bare Ru(0001) surface, surface Ru atom (bonded to H and 9 Ru; level with the adsorbate-free surface's top heavy atom; one of 4 alike) beside reacted Ru(EtCp)2 (split into C14H16Ru (on Ru) and 2 × H (on Ru)), coverage 0.99 per nm² / r2SCAN ΔSCF on r2SCAN+rVV10 geometries (remark: its lab check passed, but had no case like this; other products may be lower) / E_B(Ru 3d5/2) (E_F = 0, calibrated to one experimental line) 279.64 eV / Ru 3d5/2 core-level shift with respect to the substrate line -0.35 eV / initial-state Ru 3d5/2 chemical shift referenced to the substrate signal -0.29 eV / final-state component of the Ru 3d5/2 CLS (referenced to the substrate line) -0.06 eV